Calculated properties

Ruddlesden-Popper Ba$_{2}$ZrS$_{4}$ (start: r²SCAN) was studied in G0W0 from r2SCAN, where its minimum direct G0W0 band gap (r2SCAN starting point) equals 1.97 eV and its E$_{g}$,dir − E$_{g}$ (G0W0 on r2SCAN) equals 0.19 eV.
Within HSE, CsAuO in I4/mmm, no. 139 is found to have a calculated E$_{g}$ of 2.47 eV.